Calculated properties

| formula | case | theory | remark | E_vac(modified) − E_vac(unmodified), each relative to the potential deep in the slab [eV] |
|---|---|---|---|---|
| rearranged, initially bare monoclinic HfO2(001) surface at an adsorbed HCl coverage of 11.4 nm⁻² | 1.05 nm² cell | HSE06//r²SCAN+rVV10 | a rebuilt layer, which a real surface needn't reach | 0.31 |
| AlN(10-10), with one NH2 on each top Al and one H on each top N, after adsorbing 8.6 HCl per nm² | 0.93 nm² cell | r²SCAN+rVV10 | - | 1.86 |
| (0001) face of low quartz (SiO2), initially adsorbate-free and closed by Si–O–Si linkages, with HBr adsorbed to an areal density of 7.0 nm⁻² | 1.44 nm² cell | RPBE//r²SCAN+rVV10 | a rebuilt layer, which a real surface needn't reach | 0.98 |
| Cl-covered GaAs(110) at a coverage of 13.3 Cl atoms/nm², starting from the clean surface | 1.35 nm² cell | rev-vdW-DF2//r²SCAN+rVV10 | a rebuilt layer, which a real surface needn't reach; r2SCAN+rVV10 missed its lab check on level shifts | 1.87 |